{"compound": "Pt on Si's site with added H near the interface of SiO2 on Si0.75Ge0.25(001) strained to Si", "system": "3.4 Å into the Si0.75Ge0.25 from interface 1", "method": "HSE06", "remark": "one site in one model; not checked against measurements", "binding energy (positive if bound) relative to interstitial H 8.3 Å into the Si0.75Ge0.25 (Fermi level at the VBM of Si0.75Ge0.25) [eV]": 1.11, "binding energy (positive if bound) relative to interstitial H 8.3 Å into the Si0.75Ge0.25 (Fermi level at mid-gap of Si0.75Ge0.25) [eV]": 1.81, "binding energy (positive if bound) relative to interstitial H 8.3 Å into the Si0.75Ge0.25 (Fermi level at the CBM of Si0.75Ge0.25) [eV]": 1.47}